DFT results

gaseous LaBr2⁺, singlet, cation of: lanthanum dibromide; ωB97X-D3(BJ); Hirshfeld charge of the lanthanum atom: 1.28 e; q_Hirshfeld per Br atom: -0.14 e
gaseous La(iPrCp)3⁺, doublet, rearranged, cation of: tris(isopropylcyclopentadienyl)lanthanum; ωB97X-D3(BJ); Hirshfeld charge of the lanthanum atom: 0.53 e; unpaired spin population on lanthanum from Hirshfeld analysis: 0.01
gaseous LaF2, name: lanthanum difluoride; ωB97X-D3(BJ); Hirshfeld charge of the lanthanum atom: 0.76 e; q_Hirshfeld per F atom: -0.38 e; unpaired spin population on lanthanum from Hirshfeld analysis: 0.99; Hirshfeld ρ_s per F atom: 0.01
gaseous LaMe2(OH), name: hydroxodimethyllanthanum; ωB97X-D3(BJ); Hirshfeld charge of the lanthanum atom: 1.02 e; stockholder (Hirshfeld) charge on each methyl ligand: -0.34 e; Hirshfeld (stockholder) charge of coordinated OH: -0.33 e
gaseous LaMe2⁻, singlet, anion of: dimethyllanthanum; ωB97X-D3(BJ); Hirshfeld charge of the lanthanum atom: -0.13 e; stockholder (Hirshfeld) charge on each methyl ligand: -0.43 e
gaseous La(iPr-fmd)2⁻, singlet, anion of: bis(N,N'-diisopropylformamidinato)lanthanum; ωB97X-D3(BJ); Hirshfeld charge of the lanthanum atom: 0.10 e; Hirshfeld charge on each N,N'-diisopropylformamidinato ligand: -0.55 e
gaseous LaOCl⁺, doublet, cation of: chlorooxolanthanum; ωB97X-D3(BJ); Hirshfeld charge of the lanthanum atom: 1.45 e; Hirshfeld charge of the oxygen atom: -0.26 e; Hirshfeld charge of the chlorine atom: -0.19 e; unpaired spin population on lanthanum from Hirshfeld analysis: 0.04; unpaired spin population on oxygen from Hirshfeld analysis: 0.94; unpaired spin population on chlorine from Hirshfeld analysis: 0.02